First-principles data

## cleavage of hydrogen from surface-bound CHOH, with HCO and H both staying adsorbed, on RuAl(100) terminated by aluminum
RPBE//rev-vdW-DF2 results
remark: not checked against measurements
reaction energy at infinite separation of the adsorbed species: -0.87 eV

## the reaction Ti(N(CH3)2)2Cl2* + SiH3* → Ti(N(CH3)2)2Cl* + SiH3Cl* on Si-terminated C54-TiSi2(111)
RPBE//rev-vdW-DF2 results
remark: this method puts whole depositions too far uphill; a pose with a barely broken bond is lower
reaction energy at infinite separation of the adsorbed species: 0.41 eV

## amorphous SiO2 with 4.1 Si-CH3 per nm², etch step (*O)3Si(CH3) + HF(g) + HF(g) → (*O)2SiF(CH3) + *OH + HF(g) (HF breaking the Si-O back bond, with a second HF as the proton's relay), at the Si that starts bonded to O at 1.61, O at 1.64, O at 1.66 and C at 1.84 Å, whose 1.66 Å bond breaks, 1.45 nm² cell
rev-vdW-DF2//r²SCAN+rVV10 results
remark: not checked against measurements; may include the release of crowding strain; one patch of a glass that a learned potential made; one site of one small amorphous model
E(separated products) − E(separated reactants): -1.61 eV
ΔE$_{rxn}$ from isolated reactants to adsorbed products (before desorption): -1.94 eV

## H-transfer step from adsorbed CHCHCHCCCHO to the Rh(211) surface, CHCHCHCCCHO* → CCHCHCCCHO* + H*
RPBE//rev-vdW-DF2 results
remark: not checked against measurements
reaction energy at infinite separation of the adsorbed species: -0.39 eV

## the reaction Al(C2H5)2(MeCp)* → Al(C2H5)(MeCp)* + C2H5* on Al/Sc-terminated Al3Sc(111)
r²SCAN+rVV10//rev-vdW-DF2 results
remark: this method puts whole depositions too far uphill
reaction energy at infinite separation of the adsorbed species: -0.15 eV

## Si(100)-(2×1) passivated with one Cl per dimer atom (two per dimer), etch step (*Si)2GeCl2 → the surface without it + GeCl2(g) (GeCl2 leaving; once the site has reacted with 1 Cl2; Ge in place of the reacting Si atom), simulation cell with a 1.18 nm² cross-section parallel to the surface
HSE06-D3(BJ)//r²SCAN+rVV10 results
remark: r2SCAN+rVV10 missed its lab check on desorption; includes the strain of a crowded layer
E$_{rxn}$ to the isolated products: 0.98 eV
E$_{des}$ of the gaseous product: 0.54 eV

## native oxide of molybdenum, modeled as amorphous MoO$_3$ with 4.1 OH per nm², reaction RuO4 → RuO4 (which only trades O with the surface, and is left with no bond to it), cell footprint 1.46 nm²
HSE06-D3(BJ)//r²SCAN+rVV10 results
remark: not checked against measurements; a product has no bond to the surface, and might desorb; one patch of a glass that a learned potential made
reaction energy before product desorption, relative to the separated reactants: -0.41 eV

## reaction Mo((CH3)3CN)2(N(CH3)2)2* → Mo(CH3C(CH2)(CH3)N)((CH3)3CN)(N(CH3)2)2* + H* on Mo(110)
RPBE//rev-vdW-DF2 results
remark: this method puts whole depositions too far uphill
reaction energy at infinite separation of the adsorbed species: -0.03 eV

## clean TiN(100), reaction Mo(NtBu)2(NMe2)2 → Mo(NtBu)2(NMe2)* + NMe2* (Mo(NtBu)2(NMe2)2 = bis(tert-butylimido)bis(dimethylamido)molybdenum) at a full inhibitor layer of pyridine (bound by pyridine → C5H4N* + ½ H2; 4.5 per nm²), less one molecule per cell,, cell footprint 1.78 nm²
rev-vdW-DF2//r²SCAN+rVV10 results
remark: not checked against measurements; a product has no bond to the surface, and might desorb
reaction energy before product desorption, relative to the separated reactants: 0.70 eV

## detachment of the C(CH$_2$CH$_3$)CCHCHCH ring from Ru(cyclo[C(CH$_2$CH$_3$)CCHCHCH])* on Ru(10-15), with both the ring and Ru remaining adsorbed
rev-vdW-DF2 results
remark: this method puts whole depositions too far uphill
reaction energy at infinite separation of the adsorbed species: 0.02 eV

## the reaction SiFI2* → SiI2* + F* on Si-terminated hexagonal MoSi2(10-11)
r²SCAN+rVV10//rev-vdW-DF2 results
remark: not checked against measurements; an adsorbate has partly split; the surface itself rearranges
reaction energy at infinite separation of the adsorbed species: -0.31 eV

## the reaction Co(Me-amd)* → Co(CH3NC(CH3)NCH2)* + H* on Co/Si-terminated CoSi(100), Me-amd: N,N'-dimethylacetamidinate
r²SCAN+rVV10//rev-vdW-DF2 results
remark: this method puts whole depositions too far uphill; the energy of spin polarization is rev-vdW-DF2's; the slab's lower magnetic state isn't used
reaction energy at infinite separation of the adsorbed species: 0.46 eV